{"compound": "Sr₂SiSe₂S₂", "space_group": "Ama2", "method": "full matrix elements in PBEsol, on HSE06's bands", "electron mobility calculated with full electron–phonon matrix elements [cm2/V·s]": 24, "full-matrix-element hole mobility [cm2/V·s]": 10}